Computed values

When the reaction N2H4(g) + CH3* → N2H3* + CH4(g) (exchange with a surface group; the molecule's H atom bonds to the surface group's C atom, and the rest of the molecule stays on the surface) at a surface In atom on otherwise hydrogen-covered InN(0001) surface (H on 3 of every 4 surface atoms, including a neighbouring In, 1.30 nm² slab cell) is calculated with r²SCAN+rVV10, the q$_{Bader}$ of the reacting In atom at the TS is 1.55 e, the q$_{Bader}$ of the reacting C atom at the TS is -0.46 e, the q$_{Bader}$ of the reacting N atom at the TS is -0.84 e and the q$_{Bader}$ of the reacting H atom at the TS is 0.34 e.
We ran r²SCAN+rVV10 on the reaction H2O → OH* + H* (dissociative adsorption) on bare InAs(110) (1.57 nm² cell) and found that its q$_{Bader}$ of the reacting In atom at the TS is 1.05 e, its q$_{Bader}$ of the reacting As atom at the TS is -0.52 e, its q$_{Bader}$ of the reacting O atom at the TS is -1.17 e and its q$_{Bader}$ of the reacting H atom at the TS is 0.06 e.